DFT results

| formula | symmetry | case | functional | result |
|---|---|---|---|---|
| Ti2RuNi2Al5 | P4/mmm | - | PET-OMat-S (machine-learned potential) | VRH shear modulus G 77.43 GPa; VRH Young's modulus 195.2 GPa; c$_{11}$ 213.9 GPa; c$_{12}$ 93.66 GPa; c$_{13}$ 106.8 GPa; c$_{33}$ 182.2 GPa |
| Cu$_2$Zn$_2$SSe$_3$ | Cmmm | - | PET-MAD-S 1.6 (machine-learned potential) | VRH shear modulus G 39.22 GPa; VRH Young's modulus 102.8 GPa; Poisson's ratio (Hill) 0.310; longitudinal sound velocity v$_l$ (polycrystalline) 4.715 km s⁻¹; S-wave velocity of the polycrystalline material 2.474 km s⁻¹; Debye characteristic temperature from elastic data 320.0 K |
| NbAu$_7$ | Fm$\bar{3}$m | - | PET-OMat-S (machine-learned potential) | VRH shear modulus G 16.19 GPa; VRH Young's modulus 46.82 GPa; c$_{11}$ 164.7 GPa; c$_{12}$ 133.6 GPa; c$_{44}$ 16.64 GPa; Poisson's ratio (Hill) 0.446 |
| Sr5CaCd4 | P4/mmm | - | PET-OMat-S (machine-learned potential) | VRH shear modulus G 13.40 GPa; VRH Young's modulus 32.79 GPa; c$_{11}$ 37.88 GPa; c$_{12}$ 11.64 GPa; c$_{13}$ 12.91 GPa; c$_{33}$ 28.56 GPa |
| Ge$_2$SnS$_3$ | P$\bar{3}$m1 | - | PET-MAD-S 1.6 (machine-learned potential) | VRH shear modulus G 34.17 GPa; VRH Young's modulus 85.41 GPa; c$_{11}$ 99.13 GPa; c$_{12}$ 27.11 GPa; c$_{13}$ 43.56 GPa; c$_{33}$ 85.27 GPa |
| In$_2$GaP$_2$As | Cm | - | PET-MAD-S 1.6 (machine-learned potential) | VRH shear modulus G 34.69 GPa; VRH Young's modulus 88.31 GPa; Poisson's ratio (Hill) 0.273; hardness (Vickers, empirical estimate) 5.238 GPa; longitudinal sound velocity v$_l$ (polycrystalline) 4.759 km s⁻¹; S-wave velocity of the polycrystalline material 2.660 km s⁻¹ |
| Ag2In2Te3S | C2 | - | PET-OMAD-S (machine-learned potential) | VRH shear modulus G 13.87 GPa; VRH Young's modulus 37.65 GPa; Poisson's ratio (Hill) 0.357; longitudinal sound velocity v$_l$ (polycrystalline) 3.262 km s⁻¹; S-wave velocity of the polycrystalline material 1.540 km s⁻¹; Debye characteristic temperature from elastic data 165.1 K |
| Ca$_2$NbN$_3$ | C2/c | - | PET-MAD-S 1.6 (machine-learned potential) | VRH shear modulus G 43.71 GPa; VRH Young's modulus 112.3 GPa; Poisson's ratio (Hill) 0.285; longitudinal sound velocity v$_l$ (polycrystalline) 6.170 km s⁻¹; S-wave velocity of the polycrystalline material 3.386 km s⁻¹; Debye characteristic temperature from elastic data 449.6 K |
| MnFe3Co | I4mm | - | PET-OMat-S (machine-learned potential) | VRH shear modulus G 86.15 GPa; VRH Young's modulus 212.7 GPa; c$_{11}$ 213.3 GPa; c$_{12}$ 94.71 GPa; c$_{13}$ 94.02 GPa; c$_{33}$ 210.8 GPa |
| Mn$_2$FePdNi$_2$ | P3m1 | - | PET-OMat-S (machine-learned potential) | VRH shear modulus G 37.06 GPa; VRH Young's modulus 101.2 GPa; c$_{11}$ 224.0 GPa; c$_{12}$ 99.12 GPa; c$_{13}$ 57.62 GPa; c$_{33}$ 245.1 GPa |
| IrCuNi$_2$Al$_4$ | R$\bar{3}$m | - | PET-OMat-S (machine-learned potential) | VRH shear modulus G 68.34 GPa; VRH Young's modulus 179.6 GPa; c$_{11}$ 277.6 GPa; c$_{12}$ 116.7 GPa; c$_{13}$ 87.77 GPa; c$_{33}$ 310.0 GPa |
| MnFe$_2$Co$_4$Pt$_2$ | P3m1 | - | PET-OMat-S (machine-learned potential) | VRH shear modulus G 33.50 GPa; VRH Young's modulus 93.94 GPa; c$_{11}$ 264.3 GPa; c$_{12}$ 89.38 GPa; c$_{13}$ 105.1 GPa; c$_{33}$ 317.1 GPa |
| D022 TaPd3 | I4/mmm | - | PET-OMAD-S (machine-learned potential) | VRH shear modulus G 93.66 GPa; VRH Young's modulus 246.2 GPa; c$_{11}$ 300.1 GPa; c$_{12}$ 193.4 GPa; c$_{13}$ 170.7 GPa; c$_{33}$ 322.6 GPa |
| CuGaSiTe$_4$ | I$\bar{4}$ | fixed CuInSiTe$_4$ cell | MACE-MPA-0 (machine-learned potential) | VRH shear modulus G 15.65 GPa; VRH Young's modulus 37.57 GPa; c$_{11}$ 33.98 GPa; c$_{12}$ 8.94 GPa; c$_{13}$ 16.46 GPa; c$_{33}$ 39.18 GPa |
| In$_2$BiSe | Imma | - | PET-OMat-S (machine-learned potential) | VRH shear modulus G 14.54 GPa; VRH Young's modulus 39.41 GPa; highest Γ-point phonon frequency of the simulation cell 131.8 cm^-1; energy difference ΔE with respect to the C2/m ordered configuration 18.04 meV atom⁻¹; Poisson's ratio (Hill) 0.355; longitudinal sound velocity v$_l$ (polycrystalline) 2.953 km s⁻¹ |
| Ru$_3$AgCu$_4$ | P2/m | - | PET-OMat-S (machine-learned potential) | VRH shear modulus G 68.83 GPa; VRH Young's modulus 182.6 GPa; Poisson's ratio (Hill) 0.327; longitudinal sound velocity v$_l$ (polycrystalline) 5.104 km s⁻¹; S-wave velocity of the polycrystalline material 2.590 km s⁻¹; Debye characteristic temperature from elastic data 363.3 K |